Calculated properties

| Formula | Symmetry | Functional | Mass per unit volume [g/cm3] | Energy above the lowest-energy combination of other phases [meV atom⁻¹] | E<sub>coh</sub> [eV atom⁻¹] |
|---|---|---|---|---|---|
| NbOBr<sub>2</sub> | C2 | r2SCAN+rVV10 | 4.88 | -40 | 4.92 |
| BaSr<sub>3</sub>H<sub>4</sub>I<sub>4</sub> | Pmm2 | r2SCAN+rVV10 | 4.80 | 8 | 3.33 |